Calculated properties

Q: What does PBEsol give for 4H-silicon carbide?
A: The relative total energy (P3m1 phase taken as zero) is -0.56 meV per atom.